PET-OMat-S (machine-learned potential) predicts that monoclinic HfVN2F2 (Pm) ([100], [010] shear strain component = +1.5%) has an energy relative to the unstrained cell of 0.746 meV/atom and a shear stress of 0.653 GPa.
r2SCAN predicts that tetragonal InY2AlN4 (P-4m2) (+1% [100] uniaxial strain) has an energy relative to the unstrained cell of 0.484 meV/atom and a uniaxial stress, positive in tension of 1.060 GPa.
PBEsol gives trigonal Al3PAsSb (P3m1) (biaxially strained by -1.5% in the (0001) plane) an energy relative to the unstrained cell of 5.047 meV/atom and a mean in-plane stress, positive in tension of -2.295 GPa.
PBE+D3(BJ) gives ZrSnSe4 (P-3m1) (+2.4% biaxial strain in the (0001) plane) an energy relative to the unstrained cell of 10.24 meV/atom and a mean in-plane stress, positive in tension of 2.748 GPa.
MACE-MPA-0 (machine-learned potential) predicts that monoclinic W2Mo2Ge3Si5 (Pm) (+1% [010] uniaxial strain) has an energy relative to the unstrained cell of 2.009 meV/atom and a uniaxial stress, positive in tension of 4.518 GPa.
PBEsol gives alpha-Si3N4 (+1% [1-100] uniaxial strain) an energy relative to the unstrained cell of 1.029 meV/atom and a uniaxial stress, positive in tension of 3.286 GPa.
PBEsol predicts that tetragonal LaIn6 (P4/nbm) (-1.5% [100] uniaxial strain) (remark: doubtful) has an energy relative to the unstrained cell of 1.784 meV/atom.
PET-OMat-S (machine-learned potential) predicts that Ni6GeSi (P4/mmm) (-2% uniaxial strain along [001]) has an energy relative to the unstrained cell of 2.550 meV/atom and a uniaxial stress, positive in tension of -3.655 GPa.
CHGNet 0.3.0 (machine-learned potential) predicts that monoclinic YScSi2O7 (C2) (biaxially strained by +1% in the (001) plane) has an energy relative to the unstrained cell of 1.421 meV/atom and a mean in-plane stress, positive in tension of 1.794 GPa.
PBE+D4 predicts that trigonal InGa3N4 (P3m1) (-3% [0001] uniaxial strain) has an energy relative to the unstrained cell of 10.61 meV/atom and a uniaxial stress, positive in tension of -8.859 GPa.
rigid-ion Morse (force field) gives trigonal MgZn3O4 (P3m1) (-3% [0001] uniaxial strain) an energy relative to the unstrained cell of 2.221 meV/atom and a uniaxial stress, positive in tension of -1.734 GPa.
PBE predicts that orthorhombic W2ReO9 (Cmmm) (+0.75% [100] uniaxial strain) has an energy relative to the unstrained cell of 0.482 meV/atom and a uniaxial stress, positive in tension of 1.654 GPa.